Computed values

With DFT-r2SCAN, we obtain for a Pd atom occupying a Nb lattice site (PdNb) in CrB-type niobium monoboride (1 in 14) a DOS within ~0.4 eV of EF of 0.295 states/eV per atom. With DFT-r2SCAN, we obtain for a (001)-oriented surface of plattnerite (plumbic oxide) (5.1 Å film) a mean nearest-neighbour distance of 2.044 Å, a film thickness (nucleus to nucleus) of 3.618 Å and a shortest interatomic distance of 2.025 Å. With optB88-vdW, we obtain for neutral interstitial Li (Li_i) in CdZn2SeTe2 [C222, no. 21] (24-atom cell) a theoretical gap between the highest occupied and lowest unoccupied levels of 0.000 eV. Calculations on CuZnBi [Cmcm, no. 63] with HSE06+D3(BJ) yield a DOS within ~0.2 eV of EF of 0.247 states/eV per atom. With DFT-r2SCAN, we obtain for a neutral vacancy on the Ag sublattice (VAg) (site 4 of 7) in Ag14GaSn [Amm2, no. 38] (32-atom cell, from the pure elements) a defect formation energy of 0.8 eV. With DFT-HSE06, we obtain for Zr5TiTa2N2 [I4/mmm, no. 139] an atomic volume of 17 Å3/atom. Calculations on GeSi7C7Sn [Cm, no. 8] with LAK yield a DOS within ~0.4 eV of EF of 0.072 states/eV per atom. With vdW-DF3-opt1, we obtain for a sheet of WSnS4 [Pmmn] (1 layer) a theoretical VBM–CBM gap of 0.0 eV. Calculations on SrAu4Sb [F-43m, no. 216] with DFT-r2SCAN yield a lattice constant a of 8.047 Å. Calculations on a Fe atom occupying a Mn lattice site (FeMn) in sodium manganate(VII) [P2_1/c, no. 14] (1 in 4) with DFT-HSE06 yield a theoretical largest gap near EF of 2.234 eV, a theoretical gap between the highest occupied and lowest unoccupied levels of 2.234 eV, a net μ_spin per cell of 1 μ_B and a maximum spin magnetic moment on a single atom of 1.082 μ_B. Calculations on a Ga atom occupying an Au lattice site (GaAu) (8-fold site) in Ba3LaAu4 [P4/mmm, no. 123] (1 in 16) with DFT-PBEsol yield a DOS within ~0.4 eV of EF of 0.722 states/eV per atom. Calculations on a Br atom occupying an O lattice site (Br_O) (site 5 of 5) in beta-vanadia (1 in 20) with DFT-r2SCAN (remark: doubtful: it includes the strain energy of another functional's geometry) yield a substitutional energy of 5.0 eV.